Simulation summary

- amorphous multicomponent oxide with In, Ga and Zn cations in a mole ratio of 5:1:6, O atom (bonded to 3 In and 1 Zn; to 3 In without the defect; 2.72 Å from the defect) at an O vacancy with one H 2.5 Å away (charge -1; as H on metal; the missing O was bonded to 3 In; the metals nearest to the vacant site are In at 1.9 Å, In at 2.2 Å, In at 2.4 Å, In at 2.5 Å and Ga at 3.6 Å): r2SCAN (remark: not checked against measurements; a learned potential made the glass; it may ionize in a larger cell; metals trap two of the electrons, and in HSE06 such forms are almost never as stable as charge +1; includes a lasting rearrangement of the glass; without the cell's charged background, about 0.2 eV higher per unit of positive charge; with the core hole its sign may differ) initial-state O 1s binding-energy shift (relative to its element's mean in the defect-free film) -0.53 eV, initial-state O 1s binding-energy shift (relative to the same atom without the defect) -0.19 eV
- wurtzite gallium mononitride, Al_Ga–Si_Ga pair, charge +1, Cs symmetry, local vibrational mode: the 4th highest of 9 found about its light atoms, mainly a stretch of N-Si: r2SCAN (remark: further local modes may be missing; may lie within the host's longitudinal optical band) isotope shift of the harmonic wavenumber (³⁰Si in place of ²⁸Si at the defect's Si) -3.4 cm-1
- monoclinic zirconium(IV) oxide (P2_1/c), Bi_Zr, net spin 1 μB at charge 0 and 0 μB at charge -1: r2SCAN (remark: one charge is never the lowest (negative U); such values missed their lab check) relaxation energy (charge 0, from the geometry of charge -1) 0.74 eV, Huang Rhys factor (charge 0, from the geometry of charge -1) 12, effective phonon energy (charge 0, along the 0/-1 configuration coordinate) 52 meV, relaxation energy (charge -1, from the geometry of charge 0) 0.82 eV, Huang Rhys factor (charge -1, from the geometry of charge 0) 14, effective phonon energy (charge -1, along the 0/-1 configuration coordinate) 53 meV
- breakup of surface-bound CH2N into an adsorbed CH2 fragment and one nitrogen adatom on the scandium/silicon-terminated (010) face of ScSi (c the shortest axis, b the longest): harmonic transition-state theory on r²SCAN+rVV10//rev-vdW-DF2 (remark: the same calculation in rev-vdW-DF2 missed its lab check on barriers) log10 of the forward rate constant in s⁻¹ (200 °C) 0.4, log10 of the forward rate constant in s⁻¹ (300 °C) 2.6, log10 of the forward rate constant in s⁻¹ (400 °C) 4.0, log10 of the backward rate constant in s⁻¹ (300 °C, per site at unit coverages) 3.4
- reaction Ru(Me-amd)2(CO)2* → Ru(Me-amd)(CO)2* + Me-amd* on Ru(0001) precovered with 5.0 O per nm², 1.59 nm² cell, Me-amd: N,N'-dimethylacetamidinate: RPBE//rev-vdW-DF2 (remark: the reactant is unbound in this method, so this means little) activation barrier from the adsorbed reactant 0.41 eV
- bixbyite diindium trioxide, Ga_In–V_In pair, on the In site with 6 O neighbours at a mean 2.19 Å and the In site with 6 O neighbours at a mean 2.19 Å, net spin 0 μB at charge -1 and 1 μB at charge -2, in a metastable form at charge -1: HISS (remark: a lower electronic state was found; one charge is never the lowest (negative U); such values missed their lab check) relaxation energy (charge -1, from the geometry of charge -2) 3.69 eV
- amorphous multicomponent oxide with In, Ga and Zn cations in a mole ratio of 1:3:6, O atom (bonded to 2 In and 2 Zn; 3.35 Å from the defect) at interstitial H (charge -1; as a hydroxyl; nearest metals Zn at 2.3 Å, Zn at 2.3 Å, Zn at 2.6 Å, Zn at 2.7 Å and In at 2.8 Å): LAK on r²SCAN geometries (remark: such values missed their lab check; a learned potential made the glass; metals trap two of the electrons, and in HSE06 such forms are almost never as stable as charge +1) quadrupole coupling C_Q of ¹⁷O -1.71 MHz
- gaseous Cu(nacnac)(CNMe), name: (N,N'-dimethyl-2,4-pentanediiminato)(methyl isocyanide)copper: r²SCAN-D4//ωB97X-D3(BJ) (remark: not checked against measurements; the ion is at best metastable) anion vertical detachment energy 0.58 eV
- amorphous Ga2O3 (a-Ga2O3), O atom (bonded to 3 Ga; 2.84 Å from the defect) at an O vacancy (charge +2; the missing O was bonded to 3 Ga; nearest metals Ga at 2.2 Å, Ga at 2.5 Å, Ga at 2.5 Å, Ga at 3.0 Å and Ga at 3.6 Å): r2SCAN (remark: such values missed their lab check; a learned potential made the glass) quadrupole coupling C_Q of ¹⁷O 6.56 MHz, field-gradient asymmetry η 0.40
- HI on Al-terminated ZrAl3(110) with the ZrAl₃-type (D0₂₃) structure: rev-vdW-DF2 (remark: some starts fell apart, so it may be short-lived) zero-point energy change on adsorption -0.01 eV, net Bader charge on the adsorbate -0.25 e, work function change on adsorption (one adsorbate per 1.47 nm²) 0.24 eV, highest harmonic wavenumber of the adsorbate 1140 cm-1
- alpha-Al2O3 (R-3c), Mg on Al's site next to Mg on Al's site, charge +1, spin 3/2, about C1 symmetry, nucleus: Al with 6 O at 1.83 to 2.01 Å, 1.83 Å from the atom with the most spin, mean of 2 alike: HSE06 (remark: the ground state is unsure; the isotropic part lacks core polarization) isotropic ²⁷Al hyperfine coupling a -8.26 MHz, axial ²⁷Al hyperfine coupling b (A∥ = a + 2b) 0.37 MHz
- reaction Rh(EtCp)(cod)* → Rh(cyclo[CCH2CH2CHCHCH2CH2CH])(EtCp)* + H* on Rh(211) precovered with 7.9 NH per nm², 1.78 nm² cell, cod: 1,5-cyclooctadiene: r²SCAN+rVV10//rev-vdW-DF2 (remark: the same calculation in rev-vdW-DF2 missed its lab check on clean surfaces' barriers; any barrier to entering the layer is left out; the slab's lower magnetic state isn't used) energy of the transition state relative to the gas-phase reactant -0.66 eV